Simulation summary

* a-SiO<sub>2</sub> with a surface OH coverage of 4.1 per nm², reaction [C2H3O2]* + Mo(NMe2)4 → NMe2* + [C2H3O2]Mo(NMe2)3 (Mo(NMe2)4 = tetrakis(dimethylamido)molybdenum) at a full inhibitor layer of acetic acid (bound by AcOH + OH* → C2H3O2* + H2O; 3.4 per nm²), A = 1.45 nm², P = 10 Pa: transition-state theory on HSE06-D3(BJ)//r2SCAN+rVV10 (remark: not checked against measurements; one patch of a glass that a learned potential made; the slab has a lower form; with estimated vibrations) base-10 logarithm of the product desorption rate constant in s⁻¹ at 250 °C 12.9